Simulation summary

crystal, space group, case, theory, remark, result
magnesium oxide (MgO), "Fm-3m, No. 225", "boron substitutional on oxygen (BO), neutral, 3 unpaired electrons, 1e20 defects/cm³", HSE06 (partly with r²SCAN force constants) + T-matrix and Boltzmann transport, the same calculation in r2SCAN missed its lab check; leaves out scattering by the defect's spin or reorientation, average phonon-defect scattering rate at 2 THz due to the mass difference only 0.0037 ns⁻¹; average phonon-defect scattering rate at 3 THz due to the mass difference only 0.018 ns⁻¹; average phonon-defect scattering rate at 4 THz due to the mass difference only 0.051 ns⁻¹; average phonon-defect scattering rate at 6 THz due to the mass difference only 0.20 ns⁻¹; average phonon-defect scattering rate at 8 THz due to the mass difference only 0.28 ns⁻¹; average phonon-defect scattering rate at 12 THz due to the mass difference only 10 ns⁻¹
indium gallium zinc oxide (ZnInGaO4), "R3m, No. 160", "lead substitutional on zinc (PbZn), ordered model, charge +2, no free-carrier scattering, 1e20 defects/cm³", r²SCAN + T-matrix and Boltzmann transport, "this method missed its lab check on dopants that give free carriers; the real, disordered material conducts heat much less well", average phonon-defect scattering rate at 0.5 THz due to the mass difference only 0.027 ns⁻¹; average phonon-defect scattering rate at 1 THz due to the mass difference only 0.61 ns⁻¹; average phonon-defect scattering rate at 1.5 THz due to the mass difference only 6.5 ns⁻¹; average phonon-defect scattering rate at 2 THz due to the mass difference only 86 ns⁻¹; average phonon-defect scattering rate at 3 THz due to the mass difference only 42 ns⁻¹; average phonon-defect scattering rate at 4 THz due to the mass difference only 44 ns⁻¹
3C-SiC, F-43m, "Fe on C's site, charge +3, 3 unpaired electrons, Fe relaxed off the site, like an interstitial beside a vacancy, no free-carrier scattering, 1e20 defects/cm³", r²SCAN + T-matrix and Boltzmann transport, this method missed its lab check on dopants that give free carriers; leaves out scattering by the defect's spin or reorientation, average phonon-defect scattering rate at 2 THz due to the mass difference only 0.18 ns⁻¹; average phonon-defect scattering rate at 3 THz due to the mass difference only 1.1 ns⁻¹; average phonon-defect scattering rate at 4 THz due to the mass difference only 4.6 ns⁻¹; average phonon-defect scattering rate at 6 THz due to the mass difference only 60 ns⁻¹; average phonon-defect scattering rate at 8 THz due to the mass difference only 120 ns⁻¹; average phonon-defect scattering rate at 12 THz due to the mass difference only 46 ns⁻¹
zinc blende indium phosphide, "F-43m, No. 216", "tungsten substitutional on indium (WIn), neutral, 1 unpaired electron, 1e20 defects/cm³", HSE06 (partly with r²SCAN force constants) + T-matrix and Boltzmann transport, "the same calculation in r2SCAN missed its lab check; leaves out scattering by the defect's spin or reorientation; from a small supercell, whose images affect the defect strongly", average phonon-defect scattering rate at 0.5 THz due to the mass difference only 0.018 ns⁻¹; average phonon-defect scattering rate at 1 THz due to the mass difference only 0.50 ns⁻¹; average phonon-defect scattering rate at 1.5 THz due to the mass difference only 10 ns⁻¹; average phonon-defect scattering rate at 2 THz due to the mass difference only 25 ns⁻¹; average phonon-defect scattering rate at 3 THz due to the mass difference only 12 ns⁻¹
β-Ga2O3, C2/m, "Pb on Ga's site, octahedral Ga site, charge +1, no free-carrier scattering, 1e20 defects/cm³", PBEsol (partly with r²SCAN force constants) + T-matrix and Boltzmann transport, the same calculation in r2SCAN missed its lab check on dopants that give free carriers, average phonon-defect scattering rate at 1.5 THz due to the mass difference only 3.4 ns⁻¹; average phonon-defect scattering rate at 2 THz due to the mass difference only 24 ns⁻¹; average phonon-defect scattering rate at 3 THz due to the mass difference only 89 ns⁻¹; average phonon-defect scattering rate at 4 THz due to the mass difference only 47 ns⁻¹; average phonon-defect scattering rate at 6 THz due to the mass difference only 24 ns⁻¹